Relaxed structures from a DFT study of interstitial W at the perfect screw dislocation in Si (Fd-3m)

They can include metastable forms and reference structures, such as a clean host or a free molecule. Learned potentials proposed many of the starting structures, and made any amorphous part.

The defect in the dipole's cell (Si576W), relaxed in r2SCAN:
577
Lattice="20.3435 -18.8596 1.9249 19.8426 18.8596 -1.9245 0 0 15.3992" pbc="T T T"
Si 28.877 9.843 -0.932
Si 13.284 8.958 -0.7
Si 26.644 9.094 -0.72
Si 13.279 6.604 -0.63
Si 15.506 9.76 -0.569
Si 15.511 12.115 -0.553
Si 24.408 13.018 -0.575
Si 17.764 5.87 -0.461
Si 24.424 5.934 -0.514
Si 19.972 9.038 -0.494
Si 22.191 9.848 -0.531
Si 22.187 12.207 -0.486
Si 17.725 12.928 -0.458
Si 24.423 3.579 -0.36
Si 19.981 6.681 -0.445
Si 22.22 2.766 -0.275
Si 17.795 3.517 -0.315
Si 17.71 15.284 -0.334
Si 19.918 16.104 -0.306
Si 19.864 18.456 -0.064
Si 26.67 -0.379 0.049
Si 15.749 0.362 -0.022
Si 22.278 0.414 -0.033
Si 39.071 0.388 -0.008
Si 13.581 -0.451 0.053
Si 5.597 0.444 0.074
Si 28.79 0.535 0.3
Si 24.643 -3.511 0.403
Si 13.51 -2.81 0.362
Si 5.481 2.787 0.354
Si 34.519 3.477 0.385
Si 32.298 2.67 0.522
Si 11.323 -3.696 0.646
Si 26.864 -2.706 0.552
Si 7.714 3.507 0.605
Si 11.307 -6.014 0.723
Si 7.706 5.881 0.701
Si 29.146 -6.678 0.837
Si 30.001 6.695 0.873
Si 30.014 9.05 0.938
Si 9.921 6.647 1.048
Si 9.922 9.01 0.968
Si 9.05 -6.663 1.054
Si 31.37 -5.927 1.167
Si 27.754 6.017 1.185
Si 12.161 9.746 1.183
Si 25.536 9.87 1.248
Si 31.374 -3.561 1.255
Si 27.737 3.696 1.277
Si 14.408 5.841 1.344
Si 25.54 12.231 1.303
Si 6.763 -2.659 1.377
Si 12.205 2.677 1.351
Si 16.632 6.639 1.436
Si 23.317 6.713 1.422
Si 16.626 8.995 1.378
Si 23.313 9.071 1.38
Si 18.844 9.804 1.429
Si 14.392 12.879 1.357
Si 4.543 -3.479 1.496
Si 33.597 -2.803 1.493
Si 14.427 3.484 1.494
Si 21.1 5.904 1.492
Si 18.838 12.16 1.466
Si 21.054 12.97 1.46
Si 10.29 -0.546 1.603
Si 18.915 2.732 1.65
Si 25.559 2.798 1.558
Si 21.122 3.547 1.637
Si 21.027 15.324 1.596
Si 33.524 -0.451 1.771
Si 23.35 -0.381 1.94
Si 2.205 0.419 1.895
Si 12.411 0.354 1.885
Si 19.005 0.384 1.927
Si 25.514 0.44 1.885
Si 35.736 0.36 1.893
Si 16.795 -0.432 1.967
Si 6.674 -0.335 2.024
Si 19.146 -16.121 2.167
Si 21.359 -15.306 2.193
Si 21.284 -3.541 2.215
Si 16.839 -2.785 2.192
Si 21.339 -12.951 2.328
Si 19.089 -6.701 2.339
Si 14.626 -3.587 2.293
Si 23.495 -2.725 2.266
Si 35.658 2.703 2.255
Si 4.354 3.576 2.28
Si 16.876 -12.219 2.372
Si 23.559 -12.15 2.404
Si 16.872 -9.861 2.423
Si 23.561 -9.792 2.439
Si 19.094 -9.057 2.381
Si 14.634 -5.942 2.422
Si 21.308 -5.895 2.351
Si 14.652 -13.02 2.466
Si 25.789 -6.633 2.514
Si 10.157 -2.768 2.513
Si 12.411 -9.085 2.628
Si 25.781 -8.988 2.576
Si 12.418 -6.737 2.633
Si 28.041 -3.504 2.585
Si 31.159 3.492 2.567
Si 28.026 -5.871 2.7
Si 8.809 2.868 2.654
Si 31.15 5.857 2.71
Si 28.814 0.568 2.8
Si 8.71 0.563 2.929
Si 28.89 9.841 2.916
Si 7.931 -5.853 3.045
Si 11.055 5.846 3.042
Si 32.513 -6.766 3.093
Si 28.914 2.876 3.095
Si 26.655 9.095 3.147
Si 7.946 -3.486 3.157
Si 30.262 -2.802 3.177
Si 11.059 3.481 3.183
Si 13.281 6.628 3.229
Si 26.653 6.744 3.162
Si 13.276 8.989 3.161
Si 24.439 5.936 3.342
Si 15.505 9.766 3.287
Si 22.186 9.843 3.316
Si 15.502 12.118 3.306
Si 24.404 13.008 3.266
Si 34.738 -3.636 3.384
Si 17.755 5.866 3.388
Si 19.972 6.677 3.402
Si 19.967 9.033 3.354
Si 22.184 12.2 3.36
Si 17.716 12.934 3.397
Si 36.936 -2.795 3.528
Si 3.393 -2.714 3.478
Si 15.565 2.696 3.478
Si 17.78 3.51 3.533
Si 24.459 3.579 3.484
Si 17.693 15.291 3.526
Si 22.253 2.767 3.579
Si 19.903 16.106 3.555
Si 3.237 -0.375 3.816
Si 36.913 -0.439 3.756
Si 26.798 -0.327 3.754
Si 15.613 0.355 3.836
Si 32.526 0.353 3.796
Si 39.106 0.383 3.816
Si 19.827 18.455 3.825
Si 13.387 -0.459 3.934
Si 20.14 -0.399 3.882
Si 5.403 0.44 3.896
Si 22.342 0.419 3.872
Si 30.415 -0.583 4.037
Si 22.487 -16.092 4.093
Si 18.03 -15.344 4.131
Si 17.964 -3.567 4.131
Si 20.178 -2.752 4.115
Si 24.649 -3.486 4.248
Si 13.495 -2.802 4.211
Si 5.464 2.797 4.207
Si 34.521 3.482 4.244
Si 18.003 -12.987 4.275
Si 24.68 -12.931 4.333
Si 20.223 -12.179 4.265
Si 20.219 -9.822 4.307
Si 22.442 -9.017 4.35
Si 15.76 -6.724 4.334
Si 22.442 -6.657 4.3
Si 17.979 -5.922 4.26
Si 13.537 -12.237 4.439
Si 15.758 -9.081 4.366
Si 24.664 -5.849 4.395
Si 26.869 -2.663 4.368
Si 32.304 2.68 4.392
Si 26.904 -12.153 4.505
Si 13.539 -9.884 4.505
Si 26.906 -9.799 4.518
Si 11.261 -3.521 4.46
Si 7.651 3.684 4.493
Si 11.267 -5.895 4.558
Si 7.664 6.002 4.568
Si 29.144 -6.692 4.69
Si 30.027 6.654 4.71
Si 29.135 -9.049 4.763
Si 9.924 9.02 4.819
Si 30.023 9.02 4.776
Si 9.05 -6.656 4.91
Si 9.917 6.663 4.894
Si 31.399 -6.036 4.999
Si 27.8 5.92 5.029
Si 31.412 -3.72 5.06
Si 27.815 3.562 5.117
Si 12.154 9.77 5.061
Si 25.525 9.883 5.093
Si 6.77 -2.687 5.198
Si 12.213 2.648 5.228
Si 14.407 5.828 5.193
Si 16.626 8.993 5.231
Si 23.309 9.073 5.227
Si 25.528 12.236 5.155
Si 14.384 12.883 5.226
Si 4.549 -3.496 5.335
Si 33.622 -2.888 5.297
Si 14.433 3.467 5.348
Si 21.095 5.907 5.336
Si 16.63 6.635 5.289
Si 23.31 6.717 5.264
Si 18.846 9.803 5.278
Si 18.842 12.159 5.313
Si 21.061 12.972 5.309
Si 25.606 2.794 5.403
Si 21.038 15.329 5.442
Si 33.742 -0.558 5.544
Si 8.692 0.533 5.451
Si 18.912 2.735 5.491
Si 21.122 3.552 5.475
Si 6.57 -0.365 5.73
Si 35.856 0.348 5.725
Si 18.984 0.384 5.741
Si 16.792 -0.435 5.763
Si 23.556 -0.357 5.805
Si 2.19 0.415 5.803
Si 25.814 0.462 5.755
Si 12.305 0.324 5.879
Si 19.16 -16.129 6.018
Si 21.37 -15.315 6.043
Si 16.832 -2.785 6.03
Si 14.621 -3.592 6.137
Si 21.313 -3.521 6.07
Si 23.536 -2.703 6.127
Si 35.66 2.684 6.104
Si 4.348 3.573 6.139
Si 21.346 -12.959 6.18
Si 16.88 -12.212 6.225
Si 19.101 -9.048 6.234
Si 19.102 -6.69 6.194
Si 21.324 -5.88 6.204
Si 14.66 -13.018 6.325
Si 23.565 -12.155 6.257
Si 16.879 -9.854 6.276
Si 23.562 -9.799 6.289
Si 14.635 -5.947 6.262
Si 12.409 -9.083 6.449
Si 25.788 -9.018 6.421
Si 12.411 -6.727 6.434
Si 25.787 -6.655 6.357
Si 28.014 -3.502 6.406
Si 8.819 2.755 6.36
Si 28.008 -5.869 6.542
Si 10.166 -2.879 6.505
Si 30.388 -0.585 6.493
Si 31.163 3.475 6.451
Si 31.159 5.844 6.572
Si 28.882 9.837 6.741
Si 10.27 -0.574 6.781
Si 7.913 -5.847 6.895
Si 30.257 -2.871 6.888
Si 11.039 5.843 6.885
Si 32.497 -6.736 6.991
Si 7.915 -3.485 7.032
Si 28.944 2.82 7.027
Si 11.027 3.476 7.005
Si 26.647 6.738 6.962
Si 13.281 8.961 7.003
Si 26.652 9.086 6.971
Si 13.276 6.606 7.072
Si 15.503 9.763 7.14
Si 24.409 13.016 7.125
Si 17.763 5.873 7.239
Si 24.434 5.936 7.175
Si 19.972 9.038 7.205
Si 22.192 9.848 7.167
Si 15.504 12.118 7.162
Si 22.187 12.206 7.213
Si 17.72 12.927 7.245
Si 34.712 -3.632 7.251
Si 3.412 -2.716 7.321
Si 32.465 0.199 7.339
Si 15.583 2.703 7.335
Si 24.459 3.582 7.311
Si 19.98 6.682 7.253
Si 36.911 -2.796 7.395
Si 22.249 2.769 7.414
Si 17.793 3.52 7.384
Si 17.7 15.282 7.369
Si 19.91 16.102 7.398
Si 22.318 0.415 7.648
Si 19.847 18.454 7.642
Si 3.37 -0.373 7.675
Si 20.106 -0.402 7.692
Si 36.848 -0.446 7.669
Si 15.742 0.362 7.674
Si 39.042 0.378 7.704
Si 13.576 -0.452 7.75
Si 26.935 -0.277 7.821
Si 5.594 0.445 7.778
Si 22.477 -16.092 7.96
Si 18.026 -15.35 7.978
Si 17.953 -3.563 7.975
Si 20.166 -2.752 7.953
Si 29.143 0.69 8.004
Si 18.003 -12.994 8.124
Si 20.222 -12.181 8.113
Si 17.971 -5.919 8.107
Si 24.691 -3.472 8.103
Si 13.508 -2.81 8.06
Si 32.288 2.389 8.149
Si 5.48 2.788 8.055
Si 34.454 3.399 8.08
Si 24.681 -12.932 8.193
Si 20.223 -9.823 8.156
Si 15.754 -9.078 8.217
Si 22.446 -9.012 8.198
Si 15.751 -6.722 8.185
Si 22.453 -6.651 8.151
Si 24.68 -5.841 8.243
Si 13.53 -12.22 8.29
Si 11.322 -3.697 8.344
Si 26.923 -2.647 8.254
Si 7.714 3.509 8.306
Si 26.898 -12.133 8.404
Si 13.528 -9.859 8.352
Si 26.903 -9.783 8.395
Si 11.307 -6.015 8.419
Si 7.706 5.883 8.401
Si 29.136 -6.677 8.533
Si 29.982 6.706 8.518
Si 29.138 -9.04 8.615
Si 30.009 9.059 8.618
Si 9.051 -6.669 8.742
Si 9.922 6.65 8.748
Si 9.922 9.014 8.667
Si 31.347 -5.904 8.866
Si 27.765 3.686 8.932
Si 27.746 6.009 8.878
Si 12.157 9.759 8.882
Si 25.541 9.859 8.943
Si 31.33 -3.527 8.95
Si 12.204 2.677 9.05
Si 14.409 5.84 9.043
Si 25.543 12.222 9.001
Si 6.763 -2.658 9.076
Si 16.631 6.641 9.138
Si 23.32 6.712 9.111
Si 16.625 8.997 9.083
Si 23.316 9.069 9.075
Si 18.845 9.803 9.129
Si 14.379 12.901 9.072
Si 4.544 -3.482 9.196
Si 33.578 -2.87 9.169
Si 25.575 2.816 9.248
Si 14.426 3.483 9.193
Si 21.103 5.903 9.185
Si 18.838 12.158 9.166
Si 21.055 12.968 9.16
Si 10.289 -0.547 9.302
Si 18.92 2.733 9.341
Si 21.13 3.547 9.322
Si 21.029 15.322 9.294
Si 33.426 -0.548 9.384
Si 25.557 0.456 9.546
Si 23.382 -0.377 9.622
Si 35.643 0.341 9.593
Si 2.193 0.417 9.599
Si 12.41 0.354 9.584
Si 19.001 0.383 9.607
Si 16.792 -0.432 9.656
Si 6.677 -0.335 9.723
Si 19.136 -16.129 9.879
Si 21.351 -15.311 9.9
Si 21.29 -3.539 9.91
Si 16.838 -2.785 9.887
Si 21.336 -12.955 10.031
Si 19.089 -6.706 10.038
Si 21.309 -5.896 10.048
Si 14.624 -3.587 9.99
Si 23.505 -2.723 9.957
Si 35.607 2.685 9.959
Si 4.353 3.575 9.981
Si 16.853 -12.247 10.073
Si 23.556 -12.15 10.106
Si 16.863 -9.88 10.123
Si 23.561 -9.792 10.139
Si 19.087 -9.067 10.081
Si 14.633 -5.942 10.12
W 30.837 1.359 10.097
Si 14.626 -13.077 10.159
Si 25.793 -6.627 10.215
Si 10.156 -2.769 10.211
Si 12.41 -9.085 10.322
Si 25.782 -8.984 10.276
Si 12.417 -6.737 10.331
Si 28.039 -3.495 10.283
Si 28.03 -5.865 10.404
Si 8.812 2.869 10.353
Si 31.101 6.015 10.417
Si 30.972 3.716 10.537
Si 8.712 0.563 10.628
Si 28.884 9.844 10.607
Si 7.932 -5.857 10.736
Si 11.057 5.847 10.741
Si 32.503 -6.748 10.79
Si 26.655 9.084 10.849
Si 7.947 -3.49 10.852
Si 30.242 -2.768 10.919
Si 28.706 0.557 10.92
Si 28.79 2.949 10.899
Si 11.061 3.481 10.882
Si 13.283 6.63 10.926
Si 26.65 6.727 10.865
Si 13.277 8.991 10.855
Si 24.431 5.94 11.039
Si 15.503 9.775 10.99
Si 22.19 9.84 11.014
Si 15.498 12.132 11.011
Si 24.407 13.004 10.963
Si 34.713 -3.604 11.105
Si 17.758 5.862 11.085
Si 19.976 6.675 11.099
Si 19.97 9.031 11.052
Si 22.187 12.197 11.058
Si 17.717 12.936 11.096
Si 36.923 -2.794 11.231
Si 3.394 -2.715 11.177
Si 15.567 2.695 11.175
Si 17.784 3.507 11.227
Si 24.453 3.586 11.173
Si 17.695 15.292 11.221
Si 22.246 2.769 11.27
Si 19.906 16.106 11.251
Si 3.241 -0.375 11.512
Si 26.656 -0.387 11.499
Si 36.861 -0.441 11.451
Si 32.519 0.289 11.484
Si 15.615 0.354 11.531
Si 22.313 0.418 11.532
Si 39.07 0.38 11.515
Si 19.829 18.457 11.51
Si 13.388 -0.459 11.632
Si 20.119 -0.404 11.559
Si 5.407 0.439 11.594
Si 22.485 -16.094 11.795
Si 17.993 -15.363 11.838
Si 17.958 -3.571 11.826
Si 20.171 -2.756 11.806
Si 13.494 -2.803 11.909
Si 5.468 2.797 11.905
Si 34.438 3.457 11.94
Si 17.985 -13.005 11.976
Si 24.681 -12.931 12.032
Si 20.209 -12.191 11.965
Si 20.21 -9.833 12.007
Si 22.434 -9.026 12.049
Si 15.755 -6.727 12.031
Si 22.432 -6.667 11.999
Si 17.975 -5.926 11.956
Si 24.627 -3.502 11.95
Si 30.376 -0.623 12.001
Si 13.537 -12.24 12.131
Si 15.752 -9.085 12.063
Si 24.655 -5.863 12.096
Si 26.852 -2.708 12.082
Si 26.905 -12.151 12.204
Si 13.532 -9.884 12.203
Si 26.908 -9.796 12.217
Si 11.261 -3.522 12.159
Si 32.185 2.68 12.193
Si 7.655 3.685 12.192
Si 11.265 -5.896 12.256
Si 7.666 6.003 12.266
Si 29.149 -6.687 12.39
Si 29.982 6.707 12.44
Si 29.138 -9.046 12.463
Si 9.929 9.022 12.518
Si 29.999 9.058 12.49
Si 9.047 -6.655 12.604
Si 9.92 6.664 12.593
Si 31.402 -6.022 12.705
Si 31.418 -3.7 12.775
Si 27.77 5.909 12.76
Si 12.161 9.768 12.756
Si 25.525 9.882 12.793
Si 6.774 -2.691 12.896
Si 12.216 2.647 12.927
Si 27.734 3.534 12.93
Si 14.409 5.827 12.89
Si 16.629 8.989 12.925
Si 23.308 9.072 12.928
Si 25.528 12.235 12.855
Si 14.383 12.917 12.927
Si 4.552 -3.499 13.032
Si 33.601 -2.808 13.028
Si 14.436 3.465 13.046
Si 21.094 5.906 13.036
Si 16.633 6.632 12.986
Si 23.308 6.716 12.967
Si 18.849 9.801 12.975
Si 18.845 12.159 13.009
Si 21.064 12.971 13.006
Si 8.695 0.533 13.149
Si 25.528 2.785 13.127
Si 21.043 15.328 13.137
Si 18.909 2.733 13.188
Si 21.118 3.551 13.172
Si 6.574 -0.367 13.427
Si 33.688 -0.438 13.356
Si 18.982 0.382 13.434
Si 25.639 0.442 13.44
Si 35.851 0.371 13.444
Si 16.79 -0.436 13.46
Si 23.432 -0.382 13.489
Si 2.193 0.416 13.493
Si 12.31 0.324 13.579
Si 19.148 -16.13 13.716
Si 21.363 -15.318 13.741
Si 16.831 -2.786 13.727
Si 14.619 -3.593 13.835
Si 21.285 -3.538 13.768
Si 23.5 -2.726 13.824
Si 35.646 2.706 13.787
Si 4.351 3.573 13.835
Si 21.343 -12.962 13.876
Si 16.856 -12.228 13.922
Si 19.087 -9.06 13.932
Si 19.087 -6.702 13.892
Si 21.308 -5.895 13.902
Si 14.628 -13.039 14.027
Si 23.563 -12.158 13.954
Si 16.864 -9.867 13.975
Si 23.56 -9.802 13.988
Si 14.632 -5.948 13.961
Si 25.788 -9.02 14.12
Si 12.407 -6.727 14.134
Si 25.785 -6.657 14.059
Si 28.016 -3.507 14.122
Si 8.821 2.754 14.059
Si 12.4 -9.084 14.151
Si 28.013 -5.875 14.246
Si 10.167 -2.879 14.206
Si 31.071 3.518 14.182
Si 31.113 5.879 14.287
Si 30.429 -0.584 14.447
Si 10.272 -0.574 14.481
Si 7.915 -5.852 14.597
Si 30.272 -2.901 14.632
Si 11.04 5.843 14.584
Si 32.509 -6.738 14.686
Si 7.916 -3.488 14.732
Si 11.03 3.476 14.704
Si 26.633 6.747 14.682
Si 28.891 2.762 14.821
Si 34.714 -3.582 14.963
Si 3.416 -2.716 15.016
Si 15.585 2.703 15.035
Si 36.926 -2.785 15.091
Si 32.45 0.358 15.245
Si 3.373 -0.373 15.367
Si 20.078 -0.407 15.4
Si 36.887 -0.436 15.36
Si 22.481 -16.091 15.653
Si 18.02 -15.34 15.671
Si 17.945 -3.567 15.676
Si 20.156 -2.757 15.657
Si 18 -12.987 15.818
Si 20.22 -12.182 15.808
Si 22.435 -6.667 15.849
Si 17.965 -5.924 15.807
Si 24.683 -12.931 15.891
Si 20.216 -9.827 15.854
Si 15.746 -9.083 15.916
Si 22.438 -9.023 15.897
Si 15.745 -6.726 15.884
Si 24.658 -5.869 15.943
Si 13.51 -12.229 15.993
Si 26.9 -12.133 16.102
Si 13.517 -9.864 16.052
Si 26.905 -9.783 16.095
Si 29.142 -9.041 16.314
